When Zr5Pb3Te (space group P63/mcm) is calculated with DFT-r2SCAN, the modulus of elasticity in shear is 56.8 GPa, the Young's modulus is 144 GPa, the Poisson ratio is 0.27, the calculated density is 9.55 g/cm^3, the incompressibility K is 101 GPa and the universal anisotropy index (5G_V/G_R + K_V/K_R − 6) is 0.05.